Calculated properties

slab model of the orthorhombic Pca21 ZrO2 (100) surface (free-standing, 2 cation layers), polar axis [001], H2O-covered surfaces (2 H2O/26 Å² each)
functional: r2SCAN+rVV10
remark: not checked against measurements
cation layer 1 effective coordination number (layers numbered from the surface, mean of top and bottom): 6.4